Simulation summary

- cubic PtAl2 (Fm-3m), fluorite structure, [111] tension at a constant hydrostatic pressure of 4 GPa, other stress components relaxed, stress and strain relative to the hydrostatic state: r²SCAN (remark: past the first instability in r2SCAN) length of the most stretched Pt–Al bond at 30% tensile strain 3.125 Å, length of the most stretched Pt–Al bond at 32.5% tensile strain 3.202 Å, length of the most stretched Pt–Al bond at 33.8% tensile strain 3.241 Å, length of the most stretched Pt–Al bond at 35% tensile strain 3.279 Å, length of the most stretched Pt–Al bond at 36.2% tensile strain 3.315 Å, length of the most stretched Pt–Al bond at 37.5% tensile strain 3.343 Å